In_Si near the a-SiO2/a-InGaZnO4 interface, interface 1, depth 0.2 Å into a-SiO2, 4 oxygen neighbors
functional: TASK
remark: one site in one model; one charge is only metastable; involves a charge at which the stack's own anions bond to each other; a charge may be bound only by the small cell; the same calculation in HSE06 missed its lab check
defect level (+1/0) above E_V of a-InGaZnO4: -0.76 eV

bromellite (BeO), beryllium-site bismuth (Bi(Be)), at the chemical-potential limit giving the lowest formation energy, Δμ(Bi) = 0 eV, Δμ(Be) = -3.81 eV (elemental references)
functional: r2SCAN with HSE06 band edges
remark: an unsure finite-size correction; not converged with the cell's size; not checked against measurements
formation energy in the -5 charge state with the Fermi level at the valence band maximum: 50.57 eV

Ga-Zn-O in the amorphous phase (Ga:Zn at. ratio 1:2), O atom (neighbours Ga at 1.82 Å (which has 4 O), Zn at 1.95 Å (4 O), Zn at 1.96 Å (4 O)), defect-free, melt-quenched sample 5, broadened by 1 eV, energy scale aligned to the experimental peak of ZnO
functional: r2SCAN with a full core hole
remark: such values missed their lab check; a learned potential made the glass
oxygen K-edge photoabsorption onset (defined by σ reaching 0.25 Mb): 532.30 eV
E_centroid (O K-edge XAS, 528–548 eV): 538.56 eV
position of the 1st of 2 absorption peaks at the O K edge: 534.2 eV
E_peak (O K-edge XAS, 2nd of 2 peaks): 541.3 eV

Ni(cyclo[C(CHCH3)CHCHCHCH])(EtCp) adsorbed on Ni/Si-terminated NiSi(111) precovered with 1.3 (EtCp) per nm², 1.54 nm² surface supercell
functional: RPBE//rev-vdW-DF2
remark: the same calculation in rev-vdW-DF2 missed its lab check on clean surfaces; an adsorbed state may be short-lived
shift in adsorption energy vs. the clean surface (positive if weaker): 0.57 eV

gold (111) surface, bare before adsorption, with 3.4 × 10¹⁴ O atoms/cm² adsorbed, surface unit cell of 0.87 nm²
functional: r2SCAN+rVV10
remark: a rebuilt layer, which a real surface needn't reach
number of back bonds broken in the simulation cell: 6

hydroxylated bixbyite Y2O3(111), with 3.1 bridging OH per nm², surface O atom (bonded to H and 3 Y; 0.7 Å below the adsorbate-free surface's top heavy atom) beside reacted acetylacetone (enol) (split into C5H7O2 (on Y) and H (on O)), coverage 0.52 per nm²
functional: r2SCAN ΔSCF on r2SCAN+rVV10 geometries
remark: its lab check passed, but had no case like this; other products may be lower
O 1s core ionization energy (relative to the vacuum level of the surface with no adsorbate, calibrated using one experimental peak): 535.59 eV
XPS chemical shift of O 1s from the substrate component: 2.70 eV
initial-state component of the O 1s binding energy shift with respect to the substrate line: 1.44 eV
O 1s final-state shift vs. the substrate line: 1.26 eV

bare (10-10) face of GaN, surface Ga atom (bonded to 3 N, and to C of the adsorbate; 0.1 Å above the adsorbate-free surface's top heavy atom) beside intact adsorbed AlEt3, adsorbed at a surface density of 1.01 × 10¹⁴ per cm²
functional: PBEsol ΔSCF on r2SCAN+rVV10 geometries
remark: its lab check passed, but had no case like this; at best metastable, as a reacted form is lower
XPS chemical shift of Ga 2p3/2 from the substrate component: 0.14 eV

Ga-Zn-O in the amorphous phase (Ga:Zn at. ratio 1:5), O atom (bonded to 4 Zn; 3.70 Å from the defect) at an O vacancy holding one H (charge +1; as H on metal; the missing O was bonded to 1 Ga and 2 Zn; nearest metals Zn at 1.7 Å, Zn at 1.8 Å, Ga at 2.9 Å, Zn at 3.0 Å and Zn at 3.5 Å)
functional: DFT-r2SCAN
remark: such values missed their lab check; a learned potential made the glass
¹⁷O QCC (C_Q): 2.55 MHz
η_Q: 0.65

protonolysis reaction TaF5 + CH3C(O)OH → Ta(CH3C(O)O)F4 + HF in the gas phase
functional: transition-state theory with Eckart tunneling on CCSD(T)//ωB97X-D3(BJ)
remark: the same calculation in ωB97M-V missed its lab check on rates; overstated, as the saddle lies below the reactants; its basis overbinds saddles with such heavy atoms, so the barrier is probably too low
decadic logarithm of the reaction rate constant in cm³ per molecule per second at 100 °C in the high-pressure limit: -12.0
decadic logarithm of the reaction rate constant in cm³ per molecule per second at 200 °C in the high-pressure limit: -12.6
decadic logarithm of the reaction rate constant in cm³ per molecule per second at 300 °C in the high-pressure limit: -13.0
decadic logarithm of the reaction rate constant in cm³ per molecule per second at 400 °C in the high-pressure limit: -13.2

Ru(C2H5)Cp(CO)2 adsorbed on Ru(10-15) precovered with 8.9 CO per nm², 1.69 nm² surface supercell
functional: r2SCAN+rVV10//rev-vdW-DF2
remark: the same calculation in rev-vdW-DF2 missed its lab check on clean surfaces; it binds differently on the clean surface
shift in adsorption energy vs. the clean surface (positive if weaker): 1.01 eV

otherwise H-passivated Ge(001)-2×1 surface, reaction F* + H* → HF(g) (recombinative desorption) at the two atoms of one dimer (Ge-F and Ge-H), surface cell area 2.56 nm²
functional: RPBE//r2SCAN+rVV10
remark: not checked against measurements
reaction energy with products at infinite separation: 1.19 eV
ΔE_rxn (adsorbed products, before desorption): 1.14 eV
E_des of the gaseous product: 0.05 eV

rutile TiO2, magnesium–hydrogen defect pair (Mg(Ti)–H(i)), charge 0, spin 1/2, about C1 symmetry, nucleus: O with 3 Ti at 1.95 to 1.97 Å, 2.73 Å from the atom with the most spin
functional: DFT-HSE06
remark: this charge is never the stable one
spin-up minus spin-down p occupation in the atom's PAW sphere: 0.025 electrons

polar o-phase of Hf0.5Zr0.5O2 (Pca2₁), +3% biaxial strain relative to the polar phase's (011) plane, lowest-energy orientation for this phase, one Hf16Zr16O64 SQS cell
functional: DFT-r2SCAN
remark: not checked against measurements
shortest pseudocubic lattice parameter: 5.067 Å
pseudocubic lattice parameter b_pc, with a_pc ≤ b_pc ≤ c_pc: 5.114 Å
longest pseudocubic lattice constant: 5.425 Å

the reaction SiH2I2* → SiH2I* + I* on Si-terminated NbSi2(10-12) precovered with 7.8 CH3 per nm², 1.53 nm² cell
functional: RPBE//rev-vdW-DF2
remark: the saddle has no imaginary mode on a rigid slab; the surface itself rearranges; the layer rearranges into a higher form than its reference, and a lower one may exist; may include a further rebuilding of the surface; any barrier to entering the layer is left out; an earlier saddle may be higher
transition-state level on the energy profile, with the gas-phase reactant as zero: 2.32 eV

reaction RhO(MeCp)* → Rh(MeCp)* + O* on Rh(100)
functional: harmonic transition-state theory on rev-vdW-DF2
remark: this method missed its lab check on barriers; a bond is so stretched that an adsorbate may be little more than its pieces
base-10 logarithm of the forward reaction rate constant in s⁻¹ at 200 °C: 8.8
base-10 logarithm of the forward reaction rate constant in s⁻¹ at 300 °C: 9.5
base-10 logarithm of the forward reaction rate constant in s⁻¹ at 400 °C: 9.9

first saddle point along the path for aqueous-phase Si–N cleavage by HF2⁻ in a Si(OH)3–NHSiH3 cluster representing silicon nitride, 4 further explicit waters, etchant at 1 mol/L, associative path; at this point: Si-F forms and H transfer
functional: B3LYP-D4/C-PCM
Si–N(leaving group) distance: 1.715 Å
absolute value of the imaginary frequency: 154 cm⁻¹
length of the partially formed Si-F bond: 2.236 Å
∠(forming bond, bond to LG): 79 °

addition Nb((CH3)3CN)(N(CH3)2)3(g) + BCl3(g) → Nb(BCl2NC(CH3)3)(N(CH3)2)3Cl(g)
functional: ωB97X-D3(BJ)
remark: a species has a lower, rearranged form
r_B–Cl (broken bond, product geometry): 3.58 Å
Mayer bond order between the formerly bonded B and Cl atoms in the product: 0.00
product Nb-Cl bond length (bond formed by the reaction): 2.46 Å
Mayer bond order of the product's new niobium–chlorine bond: 1.04
product B-N bond length (bond formed by the reaction): 1.36 Å
Mayer bond order of the product's new boron–nitrogen bond: 1.56

In-Ga-O in the amorphous phase (In:Ga at. ratio 1:1), O atom (bonded to 2 In and 1 Ga; 2.86 Å from the defect) at an O vacancy (charge 0; the missing O was bonded to 2 In and 2 Ga; nearest metals Ga at 1.3 Å, In at 1.9 Å, In at 2.2 Å, Ga at 2.6 Å and Ga at 3.6 Å)
functional: LAK on r2SCAN geometries
remark: such values missed their lab check; a learned potential made the glass; the sign means little, as η is near 1
¹⁷O QCC (C_Q): -3.52 MHz

CuAl2 (space group No. 140), free-standing 1.12 nm thick (101) film, 18 atomic planes, both surfaces ending in Al 0.34 Å above the adjacent Cu plane as cut, ordered H overlayer adsorbed on the upper surface at a coverage of 4.3 atoms nm⁻²
functional: PBEsol on rescaled r2SCAN geometries
remark: this method missed its lab check on elements' work functions
WF (avg. of top and bottom faces): 4.49 eV

pristine am-HfO2 surface, surface Hf atom (bonded to 5 O, and to Br of the adsorbate; 1.7 Å below the adsorbate-free surface's top heavy atom) beside reacted HBr (split into Br (on Hf) and H (on O)), adsorbed at a surface density of 0.84 × 10¹⁴ per cm²
functional: r2SCAN ΔSCF on r2SCAN+rVV10 geometries
remark: its lab check passed, but had no case like this; one small patch, and a learned potential made the glass; its calibration, in a metal, may not carry over; other products may be lower; less sure for a transition metal in a compound
Hf 4f7/2 core ionization energy (relative to the vacuum level of the surface with no adsorbate, calibrated using one experimental peak): 22.04 eV

InGaZnO4 (space group No. 10), hafnium–tungsten defect pair (Hf(In)–W(In)), ordered cation arrangement, In site with 6 O at 2.19 Å average plus In site with 6 O at 2.19 Å average, magnetization 1 μB in charge state +3, 2 μB in charge state +2, metastable geometry in charge state +3
functional: DFT-HSE06
remark: the pair isn't bound at some charges; such values missed their lab check
photoluminescence linewidth at 0 K for recombination of a valence-band hole with the defect in charge state +2: 0.46 eV

bare RuO2(110), ordered monolayer of the thiol C6H6S (R-SH → RS* + H*, R = phenyl, H* on a surface anion), 5.1 molecules per nm², 2 per cell
functional: r2SCAN+rVV10 on rev-vdW-DF2 geometries
remark: this kind of calculation missed its lab check; r2SCAN+rVV10's magnetism here may be an artefact; such changes were mostly too negative; without spin, though the layer may be magnetic
work function shift ΔΦ on coating: -2.07 eV

amorphous phase of In-Ga-Zn-O with 2:3:1 cation stoichiometry, In atom (bonded to 6 O; 3.87 Å from the defect) at an O vacancy with one H 2.9 Å away (charge -1; as H on metal; the missing O was bonded to 1 In and 2 Ga; the metals nearest to the vacant site are Ga at 1.4 Å, Ga at 1.6 Å, In at 2.2 Å, Ga at 2.8 Å and Ga at 3.5 Å)
functional: DFT-r2SCAN
remark: not checked against measurements; a learned potential made the glass; metals trap two of the electrons, and in HSE06 such forms are almost never as stable as charge +1; without the cell's charged background, about 0.2 eV higher per unit of positive charge; with the core hole its sign may differ
In 1s binding energy shift in the initial-state approximation, relative to the In mean in the pristine film: -0.01 eV
initial-state ΔBE(In 1s) vs. the same atom without the defect: 0.03 eV

Ge at the Cu Σ3 (112)[1-10] symmetric tilt GB (fcc), solute at the Cu site with the most free volume, 1 atom per 0.63 nm²
functional: DFT-r2SCAN
remark: this method missed its lab check
dopant or impurity segregation energy, bulk Cu substitutional site as zero (negative if trapped): -0.07 eV

TiN(100) surface with one top-plane N atom replaced by S, S shifts off the site during geometry optimization
functional: rev-vdW-DF2
remark: this method missed its lab check on pure metals
substitution energy (S taken from gaseous H2S minus H2, N returned to gaseous NH3 minus 3/2 H2): -1.12 eV
ΔE_seg (this site minus the equivalent site at 4.3 Å depth): -3.69 eV

initially bare tetragonal SrTiO3(001), TiO2-ended, after adsorbing 0.8 HBr per nm², 1.21 nm² cell
functional: r2SCAN+rVV10
mean Bader charge before modification of surface Ti bonded to 1 Br of the added atoms: 2.29 e
Q_Bader (mean, after modification) of surface Ti bonded to 1 added Br: 2.28 e
average backbond length to O before the modification for surface Ti bound to 1 of the added Br (intact backbonds only): 1.929 Å
d_bb(Ti–O), mean over intact back bonds, after modification, surface Ti bonded to 1 added Br: 2.012 Å

In-Ga-O in the amorphous phase (In:Ga at. ratio 1:2), O atom (bonded to 3 Ga; 3.90 Å from the defect) at interstitial H (charge -1; as a hydroxyl; nearest metals Ga at 2.4 Å, In at 2.7 Å, Ga at 2.8 Å, Ga at 3.1 Å and Ga at 3.2 Å)
functional: HSE06 on r2SCAN geometries
remark: such values missed their lab check; a learned potential made the glass; metals trap two of the electrons, and in HSE06 such forms are almost never as stable as charge +1; includes a lasting rearrangement of the glass
¹⁷O QCC (C_Q): 3.75 MHz

pristine (0001) facet of α-phase Al2O3, reacted WOCl4 (split into Cl2OW (on Al and O) and 2 × Cl (on Al)), adsorbed at a surface density of 0.73 × 10¹⁴ per cm²
functional: r2SCAN on r2SCAN+rVV10 geometries
remark: other products may be lower
ΔE_vac (adsorbate-covered minus adsorbate-free surface): 1.15 eV

beta-Si3N4 (space group No. 176), boron–silicon defect pair (B(Si)–Si(N)), on N bonded to 3 Si at 1.73 Å on average, magnetization 1 μB per cell at charge +1 and 0 μB per cell at charge 0
functional: DD-r2SCAN
remark: the same atoms are lower as another defect
configuration-coordinate difference ΔQ between the q = +1 and q = 0 equilibrium geometries: 1.11 amu^½ Å
peak atomic displacement for the +1/0 charge-state pair: 0.19 Å

Mo (space group No. 229), Cu-B pair (Cu on Mo's site and interstitial B), 108-site supercell, pair distance 1.87 Å, no shared host neighbors, B coordinated to 5 Mo
functional: PBEsol on rescaled r2SCAN geometries
remark: not checked against measurements; the interaction reaches far, so further shells and periodic images may matter
binding energy of the complex (positive if association is favoured): 1.049 eV

hydroxylated α-cristobalite SiO2(101) (single silanols, 4.9 OH/nm²), band of the Si-O stretch of OH bonded to Hf and Si (mixed with the torsion of OH bonded to Si; 2 modes per cell) at the reacting site before the step Hf-O-H* + TiCl4 → Hf-O-TiCl3* + HCl (earlier: HfCl4 binds at O-H and loses Cl as HCl, then H2O replaces the grafted group's Cl with OH, releasing HCl (three times)), 1.6 nm² supercell
functional: r2SCAN+rVV10
remark: such values missed their lab check in r2SCAN+rVV10
mean harmonic wavenumber weighted by IR intensity: 843 cm⁻¹
harmonic frequency with H replaced by D: 761 cm⁻¹

baddeleyite (ZrO2), zirconium-site osmium (Os(Zr)), charge -3, spin 1/2, about C1 symmetry, nucleus: Zr with 7 O at 2.05 to 2.36 Å, 3.65 Å from the atom with the most spin
functional: r2SCAN on HSE06 geometries
remark: hardly checked against measurements for such a metal; this charge is never the stable one; the isotropic part is numerically unsure by about 3 MHz; the isotropic part lacks core polarization; in a test radical the isotropic part was over 25% off the all-electron value
⁹¹Zr Fermi contact term A_iso: -5.48 MHz